crystal & case & functional & remark & result \\
\hline
Cu(111) (clean surface) & ordered monolayer of the thiol C11H25NS (R-SH → RS* + ½ H2, R = 11-aminoundecyl) & optB88-vdW on rev-vdW-DF2 geometries & this kind of calculation missed its lab check; without the metal adatoms that real thiolates bind & grafting density giving the lowest per-molecule energy (of 3.64, 4.55 and 5.21) 4.55 molecules/nm² \\
amorphous SiO2 with 4.1 OH/nm² & HfCl4 adsorbed on a full inhibitor layer of tris(dimethylamino)(methyl)silane (bound by SiMe(NMe2)3 + H* → SiC5H15N2* + C2H7N; 1.4 per nm²), less one molecule per cell,, in-plane cell area 1.45 nm² & transition-state theory on HSE06-D3(BJ)//r2SCAN+rVV10 & not checked against measurements; one patch of a glass that a learned potential made; the slab has a lower form; with estimated vibrations & Arrhenius Ea for molecular desorption at 250 °C 1.54 eV; log10(k_des/s⁻¹) for molecular desorption at 150 °C -0.3; log10(k_des/s⁻¹) for molecular desorption at 250 °C 3.2; log10(k_des/s⁻¹) for molecular desorption at 350 °C 5.6 \\
a free-standing (110) film of 8 cation layers cut from tetragonal (P42/nmc) HfO2 & indexed on a 3.6 × 3.6 × 5.2 Å cell, bare & one-shot HSE06 on r2SCAN+rVV10 orbitals and geometries & not checked against measurements; it may have no barrier to the lower form; only metastable; the k-mesh can miss a band edge & E_vac − E_VBM averaged over both surfaces 8.30 eV; Eea averaged over the two sides 2.91 eV; computed Eg (counting any surface states) 5.40 eV \\
a regular Al-O bond near the interface of amorphous Al2O3 on amorphous In3GaZn2O8 & 2.8 Å into the amorphous Al2O3 from interface 2, total charge 0, reaction: Al-O + H2 → Al-H + H-O & r2SCAN+rVV10 & one path at one site in one model; not checked against measurements & forward barrier height 0.62 eV \\
the reaction AlHCl2* → AlCl2* + H* on Al/Sc-terminated Al3Sc(111) & - & harmonic transition-state theory on optB88-vdW//rev-vdW-DF2 & the same calculation in rev-vdW-DF2 missed its lab check on barriers & log10 kf(200 °C) in s⁻¹ 12.3; log10 kf(300 °C) in s⁻¹ 12.4; log10 kf(400 °C) in s⁻¹ 12.4; log10 of the backward rate constant in site⁻¹ s⁻¹ at 300 °C and unit coverages 9.3; log10 of the reaction probability per gas-surface collision at 300 °C 0.0 \\
adsorbate-free Mo (110) facet & N atom (in NH; bonded to H, and to 3 Mo of the surface) of the adsorbed product of the step NH2* → NH* + H* (earlier: NH2 is adsorbed alone), adsorbate coverage of 0.89 per nm² & RPBE ΔSCF on r2SCAN+rVV10 geometries & the product may have lower forms & EB(N 1s) (EF = 0, calibrated to one experimental line) 397.33 eV \\
random zinc-blende Cd0.75Mg0.25Te alloy & - & r2SCAN & - & lattice constant a 6.534 Å; average Cd-Te bond length 2.839 Å; average Mg-Te bond length 2.800 Å \\
commensurately strained Al0.25Ga0.75N on (0001) GaN & Ga atom (bonded to 1 H at 1.83 Å and 4 N at 1.99 to 2.04 Å; bonded to the added H; 6.1 Å into the Al0.25Ga0.75N from the interface at the N face (000-1) of GaN) at interstitial H (charge -1; 5.4 Å into the Al0.25Ga0.75N from the interface at the N face (000-1) of GaN) in a stack & PBEsol ΔSCF on HSE06 geometries & atoms' shifts narrowly missed their lab check; one small model of the interface; the alloy is an ordered stand-in; includes this model's interface dipole & shift in the gallium 2p core-electron binding energy from its mean inside the pristine GaN -0.58 eV; initial-state Ga 2p CLS vs. the mean line of the defect-free GaN interior -0.58 eV; final-state contribution to the Ga 2p binding-energy shift relative to the mean line inside defect-free GaN 0.00 eV \\